Computed values

[transition-state theory on ωB97M-V//r2SCAN+rVV10 with a CCSD(T) cluster correction] H-terminated Si(001)-(2×1) apart from the reaction site, with one subsurface Ge atom directly below the reaction site, reaction Si2H6(g) → SiH3* + SiH3* (dissociative adsorption) at the two atoms of one dimer (bare Si and bare Si), 2.36 nm² cell (remark: r2SCAN+rVV10 missed its lab check on barriers): log10 of the rate constant of crossing the barrier in s⁻¹ (from the adsorbed state, 800 °C) = 9.8, log10 of the rate constant of crossing the barrier in s⁻¹ (from the adsorbed state, 1000 °C) = 10.2